Cd<sub>2</sub>ScBiO<sub>6</sub> (R3, rhombohedral) by PBE0+SOC -> wavenumber of the lowest-lying optical phonon at the Brillouin zone centre (negative if imaginary) 91.55 cm⁻¹
Y2Sc3N5 (C2/m) by HSE06 -> unit cell dimension a 10.91 Å, b 3.296 Å, unit-cell parameter c 8.089 Å, volumetric mass density 5.027 g/cm3, average nearest-neighbor distance 2.250 Å, lattice angle β of the conventional cell 119.6 deg
Cu<sub>3</sub>Ni (I4/mmm, tetragonal) by PET-OMat-S (machine-learned potential) -> enthalpy of formation 0.01 eV/atom
AgZnInS<sub>3</sub> (Cm, monoclinic) by optB88-vdW -> wavenumber of the lowest-lying optical phonon at the Brillouin zone centre (negative if imaginary) 31.86 cm⁻¹